Relaxed structures from a DFT study of interstitial H near the interface of amorphous La2O3 on amorphous SiO2

They can include metastable forms and reference structures, such as a clean host or a free molecule. Learned potentials proposed many of the starting structures, and made any amorphous part.

A periodic cell (HLa36O124Si35, net moment 1 μB), relaxed in r2SCAN:
196
Lattice="11 0 0 0 11 0 0 0 26.0342" pbc="T T T"
O 4.568 5.76 0.011
La 4.914 10.414 0.036
Si 1.387 3.868 0.123
O 5.76 8.075 0.267
O 0.969 8.152 0.324
La 1.372 0.822 0.478
O 7.44 10.838 0.608
La 8.752 2.975 0.709
O 10.017 0.399 0.803
O 2.754 3.331 0.893
La 10.335 6.432 0.889
O 0.134 3.28 0.964
O 3.044 10.418 1.097
La 2.813 6.969 1.399
O 6.085 3.214 1.538
O 8.755 4.986 2.147
La 7.255 8.917 2.429
O 5.41 10.513 2.401
O 0.887 6.028 2.614
O 9.539 8.301 2.583
O 8.677 2.029 2.771
La 6.477 5.233 2.836
O 4.1 5.656 2.946
O 1.358 0.877 2.993
La 6.469 1.461 3.303
La 10.073 10.991 3.287
La 2.771 3.754 3.388
O 2.714 8.25 3.408
La 3.192 10.562 3.515
O 6.41 7.436 4.023
La 9.729 3.889 4.129
O 4.222 2.128 4.228
La 0.193 7.527 4.246
O 7.883 10.348 4.272
O 7.026 3.853 4.551
O 1.048 3.576 4.883
O 10.056 1.646 5.024
La 4.013 7.123 4.986
O 0.203 9.775 5.006
O 5.91 1.145 5.646
O 3.616 4.856 5.599
O 10.037 5.739 5.599
La 1.149 1.413 5.889
O 2.887 10.617 5.959
O 1.824 7.321 6.132
La 7.391 8.61 6.064
La 5.363 3.507 6.24
La 8.418 1.077 6.465
La 1.443 5.058 6.809
O 5.227 8.24 6.798
La 1.232 9.351 7.135
O 8.614 3.102 7.569
O 7.333 10.386 7.586
O 10.44 0.283 7.663
La 4.77 10.561 7.675
O 1.43 2.748 7.77
La 8.784 5.627 7.762
O 8.851 7.975 7.76
O 6.266 5.002 7.997
O 5.021 2.07 8.25
O 10.89 5.237 8.591
O 2.672 10.133 8.67
O 2.893 5.329 8.828
La 4.794 6.802 9.079
La 9.26 9.871 9.204
La 10.483 2.824 9.252
La 6.959 3.017 9.34
La 3.112 2.88 9.439
O 5.109 9.152 9.739
O 8.749 1.382 10.062
O 8.559 4.562 10.106
La 1.185 6.04 10.477
O 0.139 8.745 10.467
O 1.103 3.654 10.719
La 2.764 9.844 10.914
O 2.571 1.24 11.011
O 3.16 7.295 11.021
O 6.132 6.613 11.051
O 8.462 9.835 11.428
O 6.427 2.457 11.602
O 4.07 3.827 11.55
La 6.324 8.884 11.663
La 7.988 5.419 12.134
La 8.378 1.15 12.287
O 4.884 10.645 12.368
Si 5.294 3.233 12.455
O 10.595 6.297 12.559
La 1.9 2.624 12.651
La 10.303 8.797 12.68
O 10.79 1.601 12.865
La 4.171 6.179 12.861
O 1.881 5.132 13.038
O 1.513 9.879 13.076
O 8.678 3.425 13.228
O 5.922 4.516 13.199
O 4.55 2.126 13.446
O 8.191 7.618 13.386
Si 4.765 0.51 13.706
Si 0.529 5.679 13.755
O 5.687 7.804 13.843
H 2.901 7.821 14.025
O 9.584 10.697 14.038
Si 10.567 0.926 14.346
O 3.465 0.077 14.547
O 10.761 4.446 14.506
Si 2.004 10.348 14.545
O 6.173 0.384 14.567
Si 7.114 7.794 14.599
Si 9.397 3.557 14.66
O 0.88 6.822 14.86
O 1.006 0.575 15.017
O 9.829 2.098 15.234
O 3.597 6.181 15.338
Si 2.307 7.492 15.414
O 7.367 9.19 15.398
O 1.99 9.144 15.6
O 8.345 4.235 15.691
O 7.308 6.64 15.726
Si 6.727 10.574 15.883
O 5.7 4.653 16.222
Si 7.238 5.179 16.393
Si 4.261 5.33 16.559
O 7.838 0.438 16.68
O 3.164 4.196 16.945
O 5.478 10.323 16.883
O 2.244 7.287 17.095
O 0.968 2.872 17.719
O 4.532 6.324 17.82
Si 8.296 1.183 18.03
O 7.643 5.213 17.982
O 9.904 1.343 18.135
O 7.59 2.633 18.16
Si 2.404 3.469 18.155
Si 3.359 7.382 18.24
O 3.978 8.852 18.443
Si 5.207 9.868 18.407
O 3.382 2.267 18.609
Si 10.771 2.558 18.764
O 9.784 3.84 18.944
Si 8.164 3.973 18.881
O 6.567 9.175 19.012
O 4.835 0.17 19.308
O 7.85 0.391 19.362
O 2.016 4.458 19.39
O 2.807 6.926 19.687
Si 3.765 1.262 19.802
Si 7.616 9.938 19.986
O 0.402 2.177 20.221
O 9.063 9.239 20.235
O 2.444 0.497 20.341
O 7.618 4.065 20.405
Si 2.535 5.545 20.459
O 4.386 2.19 20.992
Si 1.109 1.015 21.108
O 3.88 4.878 21.083
O 0.359 8.239 21.2
O 0.029 10.833 21.213
Si 10.268 9.424 21.324
O 6.839 10.117 21.392
O 1.509 5.942 21.671
Si 4.39 3.561 21.847
Si 7.449 3.809 21.979
Si 1.37 7.478 22.215
O 2.909 8.059 22.224
O 5.876 3.848 22.386
O 8.02 2.355 22.469
O 1.621 1.559 22.553
O 8.157 4.989 22.813
O 9.562 9.387 22.771
Si 6.321 10.071 22.883
O 4.771 9.668 23.107
O 3.488 3.356 23.191
Si 3.903 8.331 23.448
O 6.4 0.529 23.585
O 0.865 7.744 23.734
Si 2.466 2.198 23.778
O 4.947 7.162 23.827
O 7.181 9.01 23.75
Si 7.574 1.637 23.863
O 9.005 7.112 24.046
Si 8.762 8.687 23.954
Si 8.335 5.646 24.274
O 8.818 0.85 24.573
O 1.381 2.96 24.741
O 3.4 1.337 24.79
O 3.075 8.63 24.828
O 1.003 10.309 24.757
O 7.005 2.699 24.909
Si 1.369 8.787 24.938
O 6.896 5.902 25.024
O 9.271 4.866 25.286
Si 5.56 6.801 25.313
O 9.184 9.294 25.392
La 4.88 3.48 25.678
Si 8.864 10.826 25.884
O 1.399 5.443 25.956

A periodic cell (HLa36O124Si35, net moment 1 μB), relaxed in r2SCAN:
196
Lattice="11 0 0 0 11 0 0 0 26.0342" pbc="T T T"
Si 1.351 3.89 0.06
La 4.902 10.439 0.058
O 5.713 8.087 0.259
O 0.929 8.196 0.337
La 1.335 0.861 0.467
O 7.407 10.822 0.568
O 9.97 0.427 0.8
La 8.707 2.981 0.756
O 2.722 3.346 0.818
O 0.107 3.294 0.91
La 10.313 6.439 0.889
O 3.016 10.441 1.082
La 2.8 7.024 1.372
O 6.083 3.26 1.526
O 8.769 4.975 2.165
O 5.384 10.549 2.43
La 7.248 8.973 2.459
O 0.893 6.089 2.575
O 9.52 8.292 2.564
O 8.596 2.032 2.833
La 6.456 5.307 2.78
O 1.293 0.912 2.923
O 4.098 5.725 2.913
La 10.05 0.029 3.274
La 2.724 3.815 3.306
La 6.347 1.529 3.419
O 2.705 8.282 3.383
La 3.14 10.603 3.475
O 6.395 7.478 4.019
O 4.045 2.176 4.085
La 9.643 3.898 4.188
La 0.204 7.567 4.208
O 7.913 10.263 4.349
O 6.956 4.026 4.538
O 1.001 3.645 4.851
O 0.315 9.839 4.92
O 10.117 1.646 5.022
La 4.014 7.138 4.952
O 3.587 4.909 5.59
O 10.011 5.775 5.613
O 6.302 1.395 5.759
La 1.247 1.487 5.758
O 3.013 10.662 5.963
O 1.813 7.342 6.087
La 7.423 8.516 6.067
La 5.332 3.461 6.189
La 8.462 0.977 6.451
La 1.443 5.1 6.751
O 5.267 8.157 6.849
La 1.313 9.421 7.069
O 8.736 3.066 7.574
O 7.383 10.28 7.635
O 10.59 0.17 7.745
O 1.519 2.755 7.7
La 4.868 10.554 7.669
La 8.805 5.574 7.763
O 8.869 7.896 7.795
O 6.271 4.934 8.047
O 5.019 2.005 8.294
O 10.916 5.192 8.591
O 2.801 9.971 8.659
O 2.907 5.388 8.84
La 4.862 6.776 9.012
La 10.577 2.734 9.159
La 9.299 9.789 9.173
La 7.024 2.933 9.274
La 3.173 2.945 9.38
O 5.192 9.13 9.787
O 8.861 1.331 10.053
O 8.568 4.516 10.123
La 1.138 6.04 10.426
O 0.128 8.526 10.495
O 1.137 3.645 10.722
O 2.639 1.218 10.906
La 2.871 9.849 10.878
O 6.135 6.561 11.102
O 3.243 7.264 11.051
O 8.519 9.789 11.43
O 4.157 3.806 11.536
O 6.514 2.402 11.579
La 6.377 8.835 11.678
La 8.046 5.336 12.124
La 8.507 1.113 12.255
Si 5.377 3.173 12.422
H 2.174 7.542 12.438
O 4.844 10.537 12.439
La 1.977 2.562 12.585
O 10.634 6.184 12.632
La 10.335 8.717 12.653
La 4.248 6.075 12.803
O 10.961 1.494 13.027
O 1.541 9.887 13.042
O 5.991 4.443 13.206
O 1.933 4.987 13.238
O 8.794 3.347 13.257
O 4.607 2.082 13.401
O 8.201 7.59 13.361
Si 4.761 0.478 13.723
Si 0.551 5.581 13.833
O 5.689 7.682 13.884
O 9.542 10.648 14.035
O 3.391 0.196 14.548
Si 10.593 0.789 14.457
Si 2.056 10.26 14.51
O 6.147 0.337 14.601
Si 7.142 7.729 14.589
Si 9.42 3.47 14.73
O 10.721 4.462 14.69
O 0.899 6.803 14.914
O 0.904 0.179 15.236
O 9.895 2.02 15.314
O 2.442 8.898 15.318
O 3.497 6.368 15.399
O 7.355 9.128 15.399
O 8.252 4.075 15.703
O 7.426 6.573 15.698
Si 2.185 7.364 15.714
Si 6.719 10.511 15.89
O 5.622 4.771 16.171
Si 7.223 5.129 16.366
Si 4.212 5.432 16.581
O 7.822 0.374 16.704
O 3.09 4.319 16.944
O 5.453 10.249 16.87
O 2.063 7.346 17.335
O 0.953 2.901 17.733
O 4.459 6.428 17.834
Si 8.283 1.146 18.04
O 7.571 5.158 17.964
O 9.89 1.331 18.137
O 7.557 2.587 18.168
Si 2.366 3.548 18.169
Si 3.31 7.447 18.383
Si 5.177 9.893 18.416
O 3.896 8.929 18.499
O 3.395 2.39 18.617
Si 10.744 2.559 18.762
O 9.742 3.833 18.917
Si 8.119 3.938 18.878
O 6.512 9.175 19.037
O 4.827 0.245 19.239
O 7.846 0.364 19.376
O 1.96 4.551 19.384
Si 3.755 1.319 19.771
O 2.849 6.959 19.828
Si 7.585 9.919 20.008
O 0.369 2.19 20.222
O 9.03 9.209 20.237
O 2.421 0.542 20.256
O 7.587 4.053 20.4
Si 2.509 5.549 20.529
O 4.39 2.179 20.995
Si 1.096 1.011 21.078
O 3.853 4.842 21.08
O 0.321 8.213 21.207
O 0.032 10.808 21.158
Si 10.245 9.415 21.318
O 6.801 10.114 21.4
O 1.488 5.94 21.736
Si 4.384 3.542 21.862
Si 7.437 3.809 21.983
O 2.854 8.099 22.248
Si 1.329 7.489 22.255
O 5.864 3.853 22.391
O 1.628 1.533 22.516
O 8.008 2.355 22.461
O 8.144 4.997 22.8
O 9.536 9.412 22.76
Si 6.292 10.084 22.899
O 4.74 9.689 23.116
O 3.47 3.342 23.187
Si 3.862 8.361 23.466
O 6.375 0.549 23.578
Si 2.443 2.183 23.765
O 4.903 7.183 23.816
O 0.811 7.769 23.758
O 7.161 9.024 23.754
Si 7.564 1.643 23.863
Si 8.745 8.698 23.947
O 8.984 7.121 24.012
Si 8.31 5.659 24.266
O 8.804 0.837 24.546
O 1.339 2.965 24.684
O 0.963 10.34 24.738
O 3.369 1.327 24.777
O 3.033 8.652 24.842
O 7.002 2.707 24.906
O 6.865 5.933 24.994
Si 1.327 8.823 24.952
O 9.225 4.877 25.291
Si 5.526 6.816 25.3
O 9.184 9.298 25.381
La 4.868 3.487 25.686
O 1.365 5.466 25.906
Si 8.84 10.828 25.868
O 4.541 5.765 26.021

A periodic cell (HLa36O124Si35, charge -1), relaxed in r2SCAN:
196
Lattice="11 0 0 0 11 0 0 0 26.0342" pbc="T T T"
Si 1.355 3.873 0.084
La 4.902 10.429 0.062
O 5.695 8.076 0.265
O 0.936 8.169 0.291
La 1.325 0.831 0.458
O 7.399 10.804 0.562
O 9.961 0.412 0.811
La 8.703 2.969 0.783
O 2.724 3.331 0.845
O 0.108 3.256 0.912
La 10.311 6.439 0.912
O 3.011 10.413 1.077
La 2.796 7.035 1.389
O 6.091 3.271 1.532
O 8.78 4.962 2.194
O 5.378 10.559 2.433
La 7.238 8.982 2.496
O 0.894 6.106 2.591
O 9.514 8.283 2.568
La 6.457 5.322 2.788
O 1.267 0.872 2.902
O 8.586 2.023 2.852
O 4.096 5.726 2.914
La 10.043 0.022 3.297
La 2.713 3.819 3.339
La 6.331 1.542 3.443
O 2.713 8.287 3.4
La 3.129 10.616 3.489
O 6.388 7.479 4.038
O 4.018 2.146 4.067
La 9.612 3.89 4.24
La 0.185 7.556 4.244
O 7.896 10.251 4.376
O 6.938 4.042 4.538
O 0.984 3.634 4.882
O 0.287 9.819 4.948
O 10.101 1.632 5.042
La 4.008 7.141 4.971
O 3.576 4.897 5.582
O 9.986 5.79 5.626
O 6.318 1.439 5.764
La 1.218 1.48 5.823
O 2.984 10.658 5.975
O 1.81 7.334 6.109
La 7.415 8.523 6.115
La 5.338 3.492 6.229
La 8.457 0.982 6.498
La 1.448 5.089 6.796
O 5.247 8.175 6.854
La 1.304 9.412 7.102
O 8.734 3.091 7.564
O 10.591 0.17 7.747
O 1.478 2.754 7.741
O 7.367 10.282 7.659
La 4.846 10.541 7.721
La 8.804 5.597 7.802
O 8.896 7.925 7.834
O 6.281 4.942 8.04
O 5.003 2.014 8.3
O 10.918 5.223 8.617
O 2.765 10.035 8.692
O 2.914 5.342 8.832
La 4.822 6.788 9.075
La 10.538 2.785 9.226
La 9.33 9.813 9.222
La 7.002 2.949 9.284
La 3.142 2.894 9.43
O 5.169 9.135 9.772
O 8.801 1.338 10.049
O 8.576 4.503 10.121
La 1.198 6.046 10.477
O 0.201 8.66 10.549
O 1.127 3.647 10.73
La 2.792 9.81 10.929
O 2.586 1.222 10.993
O 3.2 7.278 11.042
O 6.169 6.599 11.072
O 8.517 9.812 11.464
O 6.47 2.446 11.577
O 4.104 3.815 11.552
La 6.367 8.866 11.673
La 8.017 5.382 12.121
La 8.435 1.136 12.268
Si 5.337 3.213 12.438
O 4.883 10.604 12.386
La 1.935 2.604 12.633
O 10.612 6.257 12.572
La 10.333 8.765 12.724
La 4.206 6.155 12.85
O 10.831 1.583 12.908
O 1.909 5.107 13.068
O 1.537 9.878 13.106
O 5.96 4.489 13.2
O 8.711 3.398 13.251
O 4.595 2.105 13.428
O 8.218 7.584 13.414
Si 4.784 0.493 13.706
Si 0.55 5.654 13.767
O 5.706 7.789 13.86
H 2.909 7.786 14.007
O 9.596 10.69 14.066
Si 10.588 0.908 14.383
O 10.779 4.439 14.544
O 3.476 0.108 14.564
O 6.191 0.357 14.565
Si 7.133 7.77 14.612
Si 2.032 10.342 14.57
Si 9.422 3.539 14.682
O 0.894 6.82 14.858
O 1.009 0.531 15.08
O 9.859 2.088 15.271
O 3.624 6.168 15.341
Si 2.335 7.469 15.404
O 7.389 9.166 15.416
O 2.07 9.125 15.612
O 8.359 4.214 15.709
O 7.313 6.624 15.75
Si 6.741 10.553 15.88
O 5.712 4.626 16.233
Si 7.25 5.159 16.402
Si 4.275 5.309 16.561
O 7.84 0.429 16.684
O 3.171 4.176 16.937
O 5.485 10.308 16.875
O 2.249 7.25 17.089
O 0.969 2.855 17.71
O 4.539 6.297 17.828
Si 8.295 1.171 18.034
O 7.65 5.2 17.993
O 9.903 1.324 18.142
Si 2.405 3.452 18.146
O 7.594 2.623 18.172
Si 3.362 7.358 18.232
O 3.982 8.83 18.424
Si 5.207 9.85 18.395
O 3.377 2.247 18.6
Si 10.776 2.541 18.759
O 9.794 3.826 18.939
Si 8.174 3.963 18.889
O 6.567 9.158 19.004
O 4.829 0.149 19.297
O 7.84 0.379 19.362
O 2.014 4.446 19.376
O 2.808 6.913 19.68
Si 3.761 1.241 19.793
Si 7.612 9.922 19.981
O 0.407 2.158 20.213
O 9.063 9.227 20.21
O 2.44 0.473 20.327
O 7.641 4.065 20.415
Si 2.536 5.53 20.45
O 4.385 2.172 20.977
Si 1.109 0.993 21.102
O 3.883 4.86 21.059
O 0.351 8.219 21.169
O 0.025 10.813 21.207
Si 10.261 9.403 21.309
O 6.841 10.094 21.386
O 1.511 5.931 21.66
Si 4.388 3.544 21.834
Si 7.452 3.808 21.988
Si 1.364 7.472 22.195
O 2.896 8.066 22.196
O 5.874 3.836 22.366
O 1.626 1.542 22.536
O 8.027 2.36 22.476
O 9.542 9.351 22.746
O 8.135 4.996 22.828
Si 6.312 10.074 22.877
O 4.758 9.678 23.074
O 3.48 3.348 23.167
Si 3.884 8.35 23.427
O 6.388 0.54 23.555
O 0.848 7.745 23.704
Si 2.459 2.195 23.766
O 4.927 7.18 23.804
O 7.168 9.018 23.752
Si 7.566 1.638 23.867
Si 8.748 8.68 23.952
O 8.978 7.105 24.06
Si 8.298 5.644 24.298
O 8.806 0.831 24.552
O 1.361 2.973 24.694
O 0.965 10.318 24.713
O 3.386 1.336 24.778
O 3.045 8.652 24.795
O 6.991 2.689 24.916
Si 1.339 8.8 24.908
O 6.851 5.913 25.024
O 9.213 4.86 25.32
Si 5.51 6.809 25.301
O 9.191 9.296 25.376
La 4.863 3.484 25.704
O 1.356 5.45 25.942
Si 8.835 10.819 25.872
O 4.504 5.764 26.002

A periodic cell (HLa36O124Si35, net moment 1 μB), relaxed in r2SCAN:
196
Lattice="11 0 0 0 11 0 0 0 26.0342" pbc="T T T"
O 4.537 5.769 0.019
Si 1.343 3.884 0.092
La 4.897 10.437 0.065
O 5.725 8.084 0.288
O 0.908 8.197 0.349
La 1.321 0.841 0.475
O 7.392 10.829 0.586
O 9.954 0.439 0.822
La 8.7 2.983 0.788
O 2.714 3.342 0.85
O 0.098 3.272 0.929
La 10.3 6.448 0.935
O 3.005 10.408 1.079
La 2.778 7.041 1.391
O 6.026 3.267 1.568
O 8.748 4.979 2.184
O 5.367 10.558 2.436
La 7.235 8.996 2.489
O 0.852 6.084 2.624
O 9.534 8.339 2.64
La 6.422 5.339 2.797
O 1.237 0.841 2.912
O 8.555 2.016 2.858
O 4.08 5.78 2.928
La 10.023 0.017 3.284
La 2.728 3.866 3.318
La 6.298 1.559 3.428
O 2.6 8.283 3.395
La 3.134 10.589 3.469
O 6.367 7.502 4.025
O 3.9 2.129 4.152
La 9.64 3.917 4.199
La 0.209 7.58 4.274
O 7.892 10.275 4.376
O 6.894 4.011 4.522
O 1.002 3.642 4.838
O 10.124 1.667 5.013
La 3.974 7.236 4.994
O 0.303 9.887 5.062
O 3.59 4.976 5.581
O 9.995 5.783 5.602
O 6.235 1.402 5.749
La 1.25 1.491 5.695
O 3.187 10.273 5.889
La 7.424 8.467 6.088
La 5.303 3.497 6.217
O 1.793 7.383 6.22
La 8.405 0.981 6.392
La 1.483 5.054 6.779
O 5.296 8.057 6.884
La 1.35 9.518 7.099
O 1.5 2.707 7.614
O 8.711 3.053 7.555
O 7.357 10.269 7.592
La 4.876 10.562 7.631
O 10.527 0.323 7.762
La 8.827 5.571 7.786
O 8.885 7.897 7.813
O 6.306 4.96 7.964
O 5.072 2.03 8.281
O 10.929 5.055 8.59
O 2.695 10.897 8.584
O 2.929 5.138 8.799
La 4.809 6.61 8.922
La 10.526 2.55 9.054
La 9.272 9.851 9.147
La 7.005 2.985 9.282
La 3.091 2.505 9.369
O 4.846 9.12 9.688
O 8.712 1.331 10.05
O 8.528 4.637 10.098
O 0.24 8.991 10.339
La 1.177 5.648 10.427
O 1.145 3.377 10.692
La 2.546 9.894 10.672
O 3.013 7.136 10.821
O 5.992 6.523 11.052
O 2.806 1.097 11.235
H 3.609 7.821 11.298
O 8.467 9.757 11.368
O 6.545 2.703 11.591
O 4.057 3.816 11.562
La 6.24 8.829 11.553
La 7.961 5.315 12.118
La 8.292 1.044 12.256
Si 5.318 3.297 12.445
O 5.865 -0.001 12.462
O 10.663 6.274 12.569
La 10.274 8.765 12.552
La 2.012 2.547 12.703
O 10.927 1.474 12.812
La 4.228 6.154 12.849
O 1.562 9.57 12.96
O 1.906 5.061 13.125
O 8.763 3.333 13.243
O 5.882 4.573 13.271
O 8.208 7.58 13.323
O 4.67 2.178 13.48
Si 5.063 0.6 13.704
Si 0.547 5.651 13.781
O 5.711 7.697 13.876
O 9.668 10.608 14.02
O 3.644 10.906 14.075
Si 10.697 0.81 14.276
Si 2.208 10.17 14.292
O 10.728 4.509 14.608
Si 7.167 7.761 14.557
Si 9.453 3.472 14.681
O 1.18 0.334 14.875
O 6.145 0.572 14.93
O 0.964 6.839 14.873
O 10.038 2.029 15.201
O 2.498 8.937 15.326
O 7.356 9.196 15.317
O 3.523 6.377 15.426
O 8.316 4.087 15.698
O 7.472 6.611 15.691
Si 2.223 7.402 15.721
Si 6.747 10.515 15.995
O 5.677 4.807 16.206
Si 7.288 5.158 16.359
Si 4.256 5.445 16.606
O 7.896 0.267 16.852
O 5.492 10.136 16.949
O 3.144 4.316 16.965
O 2.084 7.391 17.339
O 0.999 2.885 17.741
O 4.466 6.443 17.865
O 7.643 5.162 17.96
Si 8.336 1.129 18.129
O 9.944 1.323 18.181
O 7.615 2.579 18.195
Si 2.411 3.534 18.18
Si 3.312 7.453 18.415
Si 5.207 9.862 18.501
O 3.434 2.372 18.631
O 3.913 8.919 18.613
Si 10.795 2.56 18.786
O 9.797 3.836 18.934
Si 8.173 3.943 18.887
O 6.553 9.175 19.129
O 4.867 0.242 19.284
O 1.983 4.524 19.4
O 7.898 0.397 19.495
Si 3.786 1.313 19.799
O 2.81 6.942 19.838
Si 7.621 9.937 20.086
O 0.416 2.193 20.248
O 2.453 0.534 20.287
O 9.057 9.211 20.294
O 7.638 4.062 20.413
Si 2.503 5.532 20.547
O 4.405 2.187 21.02
Si 1.128 1.01 21.107
O 3.856 4.849 21.106
O 0.344 8.215 21.237
O 0.059 10.813 21.204
Si 10.273 9.418 21.369
O 6.826 10.132 21.47
O 1.48 5.918 21.754
Si 4.4 3.553 21.883
Si 7.459 3.817 21.995
Si 1.341 7.469 22.276
O 2.872 8.066 22.273
O 5.883 3.878 22.389
O 1.657 1.539 22.543
O 8 2.356 22.486
O 8.164 4.995 22.83
O 9.559 9.407 22.809
Si 6.293 10.092 22.955
O 3.498 3.347 23.216
O 4.741 9.681 23.158
Si 3.871 8.343 23.494
O 6.354 0.561 23.63
Si 2.459 2.194 23.793
O 4.921 7.176 23.845
O 0.82 7.744 23.778
O 7.168 9.038 23.808
Si 7.554 1.653 23.892
Si 8.752 8.7 23.99
O 8.979 7.122 24.055
Si 8.315 5.653 24.3
O 8.794 0.836 24.564
O 1.351 2.979 24.703
O 0.969 10.326 24.737
O 3.376 1.334 24.81
O 7.004 2.721 24.938
O 3.031 8.627 24.866
O 6.868 5.916 25.029
Si 1.324 8.809 24.963
O 9.234 4.876 25.325
Si 5.534 6.811 25.334
O 9.185 9.301 25.425
La 4.856 3.493 25.707
Si 8.826 10.834 25.891
O 1.35 5.463 25.958

A periodic cell (HLa36O124Si35, charge +1), relaxed in r2SCAN:
196
Lattice="11 0 0 0 11 0 0 0 26.0342" pbc="T T T"
La 4.911 10.439 0.045
Si 1.354 3.889 0.091
O 4.576 5.765 0.071
O 5.752 8.086 0.3
O 0.916 8.192 0.366
La 1.331 0.848 0.455
O 7.408 10.833 0.595
O 9.968 0.445 0.816
La 8.706 2.977 0.766
O 2.728 3.349 0.847
O 0.109 3.3 0.947
La 10.315 6.433 0.909
O 3.02 10.43 1.071
La 2.787 7.032 1.389
O 6.058 3.25 1.56
O 8.742 4.996 2.177
O 5.383 10.559 2.437
La 7.247 8.986 2.473
O 0.856 6.077 2.627
O 9.546 8.38 2.66
O 8.581 2.019 2.847
La 6.425 5.306 2.794
O 1.266 0.884 2.929
O 4.079 5.761 2.963
La 10.04 0.029 3.274
La 2.711 3.851 3.297
La 6.334 1.537 3.416
O 2.615 8.294 3.394
La 3.141 10.607 3.44
O 6.386 7.493 4.039
O 3.999 2.219 4.145
La 9.668 3.929 4.165
La 0.219 7.598 4.254
O 7.895 10.309 4.373
O 6.946 3.952 4.526
O 1.024 3.649 4.869
O 10.118 1.685 5.013
La 3.993 7.23 4.976
O 0.309 9.898 5.075
O 10.039 5.781 5.62
La 1.221 1.51 5.747
O 3.614 5.013 5.663
O 6.155 1.291 5.815
O 3.164 10.41 5.868
La 7.409 8.513 6.082
La 5.302 3.481 6.163
O 1.808 7.415 6.212
La 8.413 1.003 6.385
La 1.48 5.093 6.786
O 5.284 8.117 6.897
La 1.382 9.531 7.083
La 4.884 10.732 7.474
O 8.728 3.057 7.56
O 7.347 10.319 7.638
O 1.491 2.76 7.672
O 10.54 0.347 7.751
La 8.854 5.587 7.761
O 8.836 7.912 7.819
O 6.35 4.971 7.934
O 5.038 2.099 8.267
O 10.95 5.134 8.627
O 2.752 10.919 8.588
La 4.896 6.57 8.847
O 2.942 5.273 8.871
La 10.518 2.625 9.109
La 9.287 9.877 9.124
La 7.018 2.977 9.261
La 3.079 2.538 9.403
O 4.668 8.894 9.932
O 8.728 1.325 10.065
O 8.549 4.585 10.094
O 0.258 8.978 10.336
La 1.221 5.744 10.446
O 1.145 3.461 10.724
H 3.772 7.862 10.687
La 2.472 9.946 10.681
O 6.027 6.476 11.07
O 2.737 1.134 11.243
O 3.072 7.294 11.153
O 8.459 9.716 11.339
O 6.513 2.646 11.559
O 4.045 3.816 11.598
La 6.322 8.776 11.578
La 7.978 5.282 12.113
La 8.279 1.034 12.254
Si 5.316 3.252 12.445
O 5.811 10.925 12.436
O 10.643 6.281 12.592
La 10.262 8.749 12.565
La 1.964 2.583 12.729
O 10.909 1.451 12.809
La 4.233 6.079 12.872
O 1.543 9.557 12.969
O 1.907 5.093 13.129
O 8.747 3.294 13.231
O 5.906 4.514 13.274
O 8.145 7.589 13.299
O 4.651 2.13 13.461
Si 5.044 0.554 13.691
Si 0.535 5.648 13.794
O 5.65 7.758 13.817
O 9.653 10.584 14.01
O 3.63 10.852 14.063
Si 10.678 0.789 14.276
Si 2.181 10.152 14.309
Si 7.106 7.766 14.541
O 10.733 4.459 14.57
Si 9.436 3.448 14.671
O 1.16 0.322 14.881
O 6.147 0.545 14.895
O 0.934 6.814 14.908
O 10.01 2.003 15.196
O 2.469 8.914 15.33
O 7.32 9.177 15.324
O 3.511 6.364 15.428
O 7.379 6.585 15.639
O 8.304 4.096 15.667
Si 2.205 7.381 15.74
Si 6.728 10.512 15.999
O 5.643 4.767 16.2
Si 7.251 5.136 16.341
Si 4.232 5.423 16.618
O 7.88 0.262 16.847
O 5.465 10.154 16.944
O 3.109 4.306 16.965
O 2.079 7.373 17.355
O 0.984 2.872 17.75
O 7.625 5.154 17.934
O 4.458 6.422 17.869
Si 8.319 1.124 18.131
O 9.926 1.317 18.18
O 7.598 2.575 18.184
Si 2.392 3.525 18.193
Si 3.311 7.44 18.428
Si 5.198 9.862 18.5
O 3.429 2.374 18.639
O 3.914 8.906 18.609
Si 10.776 2.554 18.791
O 9.778 3.833 18.924
Si 8.155 3.94 18.876
O 6.554 9.176 19.105
O 4.855 0.234 19.291
O 1.968 4.52 19.408
O 7.881 0.394 19.498
Si 3.778 1.311 19.806
O 2.811 6.936 19.851
Si 7.615 9.927 20.08
O 2.44 0.539 20.289
O 0.393 2.192 20.254
O 9.056 9.21 20.293
O 7.62 4.066 20.402
Si 2.496 5.525 20.556
O 4.401 2.179 21.03
Si 1.116 1.012 21.11
O 3.851 4.841 21.106
O 0.347 8.213 21.248
O 0.054 10.811 21.213
Si 10.271 9.414 21.369
O 6.809 10.094 21.462
O 1.477 5.913 21.767
Si 4.399 3.55 21.885
Si 7.456 3.817 21.986
Si 1.341 7.463 22.287
O 2.876 8.055 22.292
O 5.883 3.875 22.393
O 1.65 1.546 22.546
O 8.001 2.355 22.476
O 8.165 4.994 22.822
O 9.557 9.401 22.811
Si 6.297 10.071 22.954
O 3.5 3.353 23.224
O 4.747 9.666 23.189
Si 3.873 8.325 23.514
O 6.368 0.546 23.621
Si 2.46 2.198 23.789
O 0.82 7.739 23.792
O 7.173 9.022 23.814
Si 7.561 1.645 23.878
O 4.919 7.155 23.874
Si 8.758 8.692 23.994
O 8.992 7.115 24.072
Si 8.325 5.644 24.293
O 8.802 0.838 24.564
O 1.351 2.975 24.711
O 0.976 10.319 24.75
O 3.377 1.336 24.807
O 7.007 2.711 24.928
O 3.035 8.613 24.888
O 6.882 5.904 25.035
Si 1.329 8.801 24.975
O 9.248 4.861 25.313
Si 5.556 6.806 25.354
O 9.191 9.299 25.429
La 4.873 3.492 25.69
Si 8.838 10.835 25.889
O 1.37 5.469 25.953
